Computed values

We ran vdW-DF-C09 on Cu4Ru2NiAl9 [P4mm, tetragonal] (remark: doubtful: it includes the strain energy of another functional's geometry) and found that its ΔEf is -0.32 eV per atom.